vacancy-compensated Dy-doped Pca2₁ ZrO2, Dy on 6.25% of cation sites and vacancies on 1.56% of O sites, stress-free, one quasi-random Zr30Dy2O63 cell, uniform polarization reversal through the tetragonal structure / r2SCAN+rVV10 / average anion displacement relative to the cations: 0.529 Å / average effective charge carried by an anion during switching: -1.97 e
zincblende GaAs, nearest-neighbor O_As–Si_Ga pair, charge 0, atom: Si with 1 O at 1.62 Å and 3 As at 2.37 to 2.51 Å, part of the defect / r2SCAN ΔSCF (remark: such values missed their lab check; one k-point can split like atoms by about 0.3 eV; the frozen core may make Si's shifts 10 to 20% too large) / Si 2p BE shift referenced to the silicon-on-gallium defect with charge +1: 0.03 eV / initial-state component of the Si 2p XPS chemical shift, referenced to silicon substituting for gallium in the +1 charge state: -0.27 eV / Si 2p XPS shift due to final-state effects (referenced to silicon substituting for gallium in the +1 charge state): 0.30 eV
clean ruthenium (0001) surface, HfCl4 adsorbed on a full inhibitor layer of pentanenitrile (bound by BuCN → C5H8N* + ½ H2; 2.5 per nm²), less one molecule per cell,, 1.57 nm² cell / r2SCAN+rVV10 (remark: not checked against measurements) / adsorption energy for molecular (undissociated) adsorption, negative if favourable: -3.60 eV
amorphous phase of InGaZnO4 (270 K/ps quench), O atom (bonded to 1 In and 2 Ga at 1.84 to 2.14 Å), defect-free, quenched sample 7 / HSE06 on r2SCAN geometries (remark: such values missed their lab check; a learned potential made the glass) / electric quadrupole coupling constant C_Q of the O-17 nucleus: 5.91 MHz
an O vacancy with added 2 F near the interface of amorphous HfO2 on amorphous InGaZnO4, 0.0 Å into the amorphous HfO2 from interface 1 / HISS (remark: one site in one model; includes a wider rearrangement of the stack; not checked against measurements) / −ΔE for the capture of 2 free F atoms, with q = +1 before and after capture: 8.16 eV / −ΔE for the capture of 2 free F atoms, with q = 0 before and after capture: 9.72 eV
SiCl4 on the clean bixbyite In2O3(111) surface, coverage 0.56 per nm², intact / r2SCAN+rVV10 (remark: not checked against measurements; at best metastable, as a reacted form is lower in r2SCAN+rVV10) / binding energy to the surface (negative if bound): -0.73 eV
atomic Cl adsorbed on Al-terminated θ-CuAl2(001) precovered with 5.5 Cl per nm², 1.46 nm² cell / rev-vdW-DF2 / closest Cl(ads)–Al(surf) contact: 2.34 Å
gas-phase dissociation n-C4H10 → C2H5 + C2H5, parent molecule: butane / r2SCAN-D4//ωB97X-D3(BJ) (remark: not checked against measurements) / bond dissociation energy at 0 K: 3.28 eV
pair of neutral F and Co atoms in vacuum, lowest electronic state found, relative to the separate atoms / scalar-relativistic r2SCAN (remark: not checked against measurements; r2SCAN's free Co atom has a configuration that isn't the lowest in CCSD(T)) / two-body interaction energy at 0.7 Å separation: 138.9 eV / two-body interaction energy at 0.8 Å separation: 82.34 eV / two-body interaction energy at 0.9 Å separation: 48.52 eV / two-body interaction energy at 1 Å separation: 27.10 eV / two-body interaction energy at 1.1 Å separation: 13.64 eV / two-body interaction energy at 1.2 Å separation: 5.467 eV
gas-phase dissociative electron attachment e⁻ + GaCl2(NEtMe) → GaCl(NEtMe) + Cl⁻ / PBE0-D3(BJ)//ωB97X-D3(BJ) (remark: not checked against measurements) / thermochemical threshold at 0 K: 0.76 eV
amorphous In-Ga-Zn oxide (In:Ga:Zn = 3:1:2), Ga atom (bonded to 4 O; 3.08 Å from the defect) at interstitial H (charge +1; as a hydroxyl; nearest metals In at 2.6 Å, In at 2.7 Å, Ga at 2.9 Å, In at 3.0 Å and Ga at 3.1 Å) / r²SCAN (remark: such values missed their lab check; a learned potential made the glass) / ⁷¹Ga NMR quadrupolar coupling parameter C_Q: -19.8 MHz / quadrupole asymmetry parameter η: 0.23
the gas-phase reaction RuI3 + NH3 → RuI2(NH2) + HI / ωB97M(2)//PBE0-D3(BJ) (remark: not checked against measurements; the products need a change of spin; the barrier from the reactants' complex may be much higher) / apparent enthalpy barrier of the single step at 298 K, relative to infinitely separated reactants: 83.2 kJ mol⁻¹